Simulation summary

| Compound | Symmetry | Functional | Result |
|---|---|---|---|
| Sr2Ir3O8 | C2/m | r²SCAN+rVV10 | average volume per atom 13.8 Å^3/atom |
| GaAl2Sb3 | Cc | r²SCAN+rVV10 | computed min. direct gap 1.28 eV |
| Cs2MgGeCl6 | Amm2 | r2SCAN | computed band gap 2.64 eV |
| ZnGa4SnSi3O15(001) slab | P2_1/m | r2SCAN | VBM depth below vacuum 8.14 eV |